Calculations on ZrVAs (I4/mmm, tetragonal) with r²SCAN yield a formation energy from the elements of -0.98 eV atom⁻¹.